First-principles data

Task: estimate the DFT (LDA) result for ZrIn8 in I4/mmm (remark: doubtful: it includes the strain energy of another functional's geometry).
Answer: ΔHf 0.03 eV per atom

Task: estimate the LAK result for Y2Sc4GaN7 in R3m (remark: doubtful: it includes the strain energy of another functional's geometry).
Answer: ΔHf -1.70 eV per atom

Task: estimate the DFT-PBEsol result for Au3NiCu4Sn4 in Amm2.
Answer: ΔHf -0.12 eV per atom

Task: estimate the DFT-PBE result for Si3GeO8 in Immm.
Answer: ΔHf -2.35 eV per atom

Q: What does DFT-PBE give for VMoN2 in P-6m2 (remark: doubtful: it includes the strain energy of another functional's geometry)?
A: The ΔHf is -0.70 eV per atom.

Q: What does SCAN give for Sn2Bi2Se5 in Cm (remark: doubtful: it includes the strain energy of another functional's geometry)?
A: The ΔHf is -0.30 eV per atom.

Q: What does DFT-PBEsol give for KLaSn2S6 in P4/mmm?
A: The ΔHf is -0.89 eV per atom.

Task: estimate the DFT-PBEsol result for NaPd2O3 in R-3m.
Answer: ΔHf -0.84 eV per atom

Q: What does PET-OMat-S (machine-learned potential) give for Nb2VRe in P2/m?
A: The ΔHf is -0.12 eV per atom.

Q: What does DFT-PBEsol give for NaScSn2O6 in I-42m (remark: doubtful: it includes the strain energy of another functional's geometry)?
A: The ΔHf is -2.03 eV per atom.

Task: estimate the DFT-PBE result for AgAu2Sn in Pmm2.
Answer: ΔHf -0.07 eV per atom

Task: estimate the PBE+U result for FeCoP2O8 in P21/m.
Answer: ΔHf -2.21 eV per atom